Task: estimate the r2SCAN result for dissolved Al in WSi2 [I4/mmm] (rich limits set by the pure elements or spontaneous vacancies, ignoring other compounds) (remark: this method missed its lab check; may not be converged with the cell's size; this route is in doubt).
Answer: equilibrium activation energy for diffusion by the Si vacancy mechanism, relative to its most stable site (W-rich limit) 2.42 eV and equilibrium activation energy Q for diffusion via Si vacancies in the Si-rich limit, measured from its lowest-energy site 2.89 eV

Q: What does optB86b-vdW on r2SCAN geometries give for dissolved In in TiSi2 [Fddd] (rich limits set by the pure elements or spontaneous vacancies, ignoring other compounds) (remark: the same calculation in r2SCAN missed its lab check)?
A: The equilibrium activation energy for diffusion by the Si vacancy mechanism, relative to its most stable site (Ti-rich limit) is 2.13 eV and the equilibrium activation energy Q for diffusion via Si vacancies in the Si-rich limit, measured from its lowest-energy site is 2.96 eV.

Q: What does r2SCAN give for In dissolved in nickel monosilicide [Pnma] (chemical-potential range limited by precipitation of the pure elements or by vacancies forming spontaneously, without other compounds as competing phases) (remark: this method missed its lab check; this route is in doubt)?
A: The equilibrium activation energy for diffusion by the Si vacancy mechanism, relative to its most stable site (Ni-rich limit) is 1.99 eV and the equilibrium activation energy Q for diffusion via Si vacancies in the Si-rich limit, measured from its lowest-energy site is 2.94 eV.

Task: estimate the r2SCAN result for dissolved Na in CoSi2 [Fm-3m] (rich limits set by the pure elements or spontaneous vacancies, ignoring other compounds) (remark: this method missed its lab check; this route is in doubt).
Answer: equilibrium activation energy for diffusion by the Si vacancy mechanism, relative to its most stable site (Co-rich limit) 2.46 eV and equilibrium activation energy Q for diffusion via Si vacancies in the Si-rich limit, measured from its lowest-energy site 3.55 eV